Calculated properties

| formula | system | method | remark | reaction energy of ligand uptake [eV] |
|---|---|---|---|---|
| chlorinated monoclinic HfO2(-111), with 9.2 Cl per nm² | reaction HfI3* + Cl* + HI(g) → HfI4* + HCl(g) at a top Hf atom (originally bonded to 4 O and 3 Cl), 1.31 nm² cell | RPBE//r2SCAN+rVV10 | not checked against measurements; includes the strain of a crowded layer; may include a rearrangement of the surface | 0.19 |
| amorphous AlOF | reaction Al* + F* + Si(CH3)3(OCH3)(g) → Al(OCH3)* + SiF(CH3)3(g) at a top Al atom (originally bonded to 4 F and 2 O), in a rebuilt form of the surface, 1.39 nm² cell | RPBE//r2SCAN+rVV10 | not checked against measurements; one site of one small amorphous model | -0.29 |
| GaF₃(01-12) surface at its five-coordinated site | reaction Ga(NH3)* + NH3(g) → Ga(NH3)2* at a top Ga atom (originally bonded to 5 F), simulation cell with a 2.01 nm² cross-section parallel to the surface | RPBE//r2SCAN+rVV10 | not checked against measurements; a state may be metastable | 0.33 |
| bare (010) face of beta-phase Ga₂O₃ | reaction Ga(tfac)* + Htfac(g) → Ga(tfac)2* + H* (on O) (tfac = trifluoroacetylacetonate) at a top Ga atom (originally bonded to 3 O), simulation cell with a 1.37 nm² cross-section parallel to the surface | rev-vdW-DF2//r2SCAN+rVV10 | not checked against measurements; crowded by its periodic images; the surface is metastable, as it has a lower form | -2.44 |